rhombohedral Sc2CF2 (space group R-3m), (0001) biaxial strain, ε = +2.25% by vdW-DF2 → lowest optical phonon at the zone centre (negative if imaginary) 154.2 cm⁻¹
rhombohedral lanthanum gallate (space group R-3c), +3.6% equibiaxial strain in (0001), other strain components zero by r2SCAN → mean distance to the nearest neighbour 2.120 Å, shortest distance from La to its first shell of neighbours 2.466 Å, longest distance from La to its first shell of neighbours 2.466 Å
Ge4SnSi2C (space group Pm) by MS-B86bl (remark: doubtful: it includes the strain energy of another functional's geometry) → energy of mixing from Ge4Si3C and Ge4Sn3C in the Pm structure 86.23 meV/atom
tetragonal LaHg3Al (space group I4mm) by r2SCAN+SOC → formation energy -0.5 eV/atom
triclinic Cu2InScSe3S (space group P1) by LDA → formation energy -0.8 eV/atom
orthorhombic Na2AgBi (space group Cmcm) by TASK → hole mass (harmonic mean over directions) 0.574 m_e
monoclinic Y3LuO8 (space group Cm) by r2SCAN → static dielectric constant 11
trigonal Si2SeS3 (space group P-3m1) by RPA@r2SCAN → energy of mixing from SiS2 and SiSe2 in the P-3m1 structure 25.76 meV/atom
hexagonal rhodium monoarsenide (space group P6_3/mmc), keeping the RhSb lattice by r2SCAN → lowest optical phonon at the zone centre (negative if imaginary) -80.62 cm⁻¹
orthorhombic CsRbLi2Zn2O4 (space group C222) by r2SCAN+D3(BJ)-ATM → static dielectric constant 12
tetragonal ZrGa2Al3 (space group P-4m2) by HSE06 → volume 18 Å³/atom
hexagonal Mg3Sc (space group P6_3/mmc) by PBEsol → resistivity from phonons at 300 K (in the basal plane) 22.26 μΩ cm, resistivity from phonons at 300 K (along c) 23.89 μΩ cm, electron-phonon coupling constant λ 0.322, electrons' mean free path at 300 K 6.029 nm